1. Ge2Sn (space group P-3m1): DFT-PBEsol electronic DOS in a window of about ±0.2 eV centered on the Fermi energy 0.056 states/eV per atom
2. Ni-Al compound Ni2Al5 (space group C2/m), (100) surface, 13.3 Å film: DFT-r2SCAN electronic DOS in a window of about ±0.2 eV centered on the Fermi energy 0.369 states/eV per atom
3. Au-In compound Au3In (space group Pmmn), (100) surface, 7.1 Å film: DFT-PBEsol electronic DOS in a window of about ±0.2 eV centered on the Fermi energy 0.438 states/eV per atom
4. pyrite-type NiS2 (001) surface (space group Pa-3), 8.3 Å film: DFT-PBE electronic DOS in a window of about ±0.2 eV centered on the Fermi energy 0.673 states/eV per atom